Computed values

strontium palladium gold silicide (SrPdAuSi2) (space group I-4m2), -2.4% strain applied along the [110] axis
functional: DFT-PBEsol
volume: 18.5 A^3/atom

Hf-W-Sn compound HfWSn (space group I4/mmm)
functional: DFT-PBEsol
remark: without LO-TO splitting
top zone-centre optical mode: 208 1/cm